First-principles data

BEEF-vdW on rescaled rev-vdW-DF2 geometries gives B in a subsurface interstitial site below the Si-terminated (021) surface of C49-TiSi2 (axes a < c < b, 1.2 B atoms/nm², most stable site up to 2.37 Å deep) (remark: the same calculation in rev-vdW-DF2 missed its lab check on pure metals; the real surface would probably be partly covered by its own adatoms; metastable, as a structure with a displaced host atom lies lower) an E_abs(B) vs. BH3(g) − 3/2 H2(g) (exothermic if < 0) of 0.64 eV and an energy relative to the B adatom of 1.25 eV. r²SCAN+rVV10 on rescaled rev-vdW-DF2 geometries predicts that interstitial chlorine just below the molybdenum (111) surface (Cl areal density 1.9 nm⁻², energetically preferred site between 2.15 and 4.3 Å deep) (remark: the same calculation in rev-vdW-DF2 missed its lab check on pure metals) has a Cl absorption energy relative to gas-phase HCl − ½ H2 (negative = exothermic) of 6.32 eV and an energy relative to the Cl adatom of 8.64 eV. RPBE on rescaled rev-vdW-DF2 geometries predicts that interstitial boron just below the ruthenium (10-11) surface (B areal density 1.5 nm⁻², energetically preferred site between 2.15 and 4.3 Å deep) (remark: the same calculation in rev-vdW-DF2 missed its lab check on pure metals) has an E_abs(B) vs. BH3(g) − 3/2 H2(g) (exothermic if < 0) of -0.07 eV and an energy relative to the B adatom of 1.91 eV. RPBE on rescaled rev-vdW-DF2 geometries predicts that N at a subsurface interstitial site of the Al-terminated γ-phase TiAl(110) surface (indices of the four-atom cell, 1.5 N atoms/nm², most stable site 2.15 to 5 Å deep) (remark: the same calculation in rev-vdW-DF2 missed its lab check on pure metals) has an E_abs(N) vs. NH3(g) − 3/2 H2(g) (exothermic if < 0) of -0.67 eV and an energy relative to the N adatom of 0.06 eV.